Calculated properties

According to DFT (PBEsol), Cu2SiSe3 (Cm) (Imm2 order) has a computed Eg of 0.00 eV.